Simulation summary

Within GGA-PBEsol, Ga substituting for Si in Zr2SiGe in Pmn21 (12.5% Ga) is found to have a DOS near E_F (about ±0.4 eV) of 0.317 states/eV per atom.
Within GGA-PBEsol, the (100) surface of HfZrTi2N2 in Cmmm (7.0 Å film) is found to have a work function Φ of 3.6 eV.